Computed values

Formula & Symmetry & Case & Theory & Remark & Minimum first-shell distance around Sb [Å] & Maximum distance from Sb to its first-shell neighbors [Å] \\
\hline
BaSb2 & P21/m & - & DFT (PBEsol) & - & 2.903 & 2.940 \\
SbBr3 & C2/m & - & PBE+D3(BJ) & - & 2.821 & 2.832 \\
Bi$_2$SbGaTe$_6$ & Cm, monoclinic & - & rev-vdW-DF2 & - & 2.974 & 3.286 \\
Cu$_2$Mn$_2$AsSb & P2$_1$/m, monoclinic & - & DFT (PBE) & - & 2.676 & 2.936 \\
InGaPSb & Pm, monoclinic & - & DFT (PBEsol) & - & 2.601 & 2.767 \\
BiSb$_3$Te$_6$ & Pm, monoclinic & - & PBE+D3(BJ) & - & 2.975 & 3.204 \\
Li$_2$H$_2$SbCl & Pm, monoclinic & - & DFT (PBE) & - & 1.719 & 1.719 \\
Ga$_4$Al$_2$Sb$_2$PN$_3$ & Pm, monoclinic & - & DFT (PBEsol) & - & 2.553 & 2.759 \\
Bi2Sb & C2/m & - & DFT (PBEsol) & - & 2.929 & 3.384 \\
CuSb$_4$AlTe$_8$ & C2/m, monoclinic & - & rev-vdW-DF2 & - & 2.919 & 3.317 \\
AuSn8Sb & C222 & -0.75% biaxial strain in the (010) plane & DFT (PBEsol) & doubtful: the k-mesh, or the interpolation on it, may be too coarse & 3.088 & 3.147 \\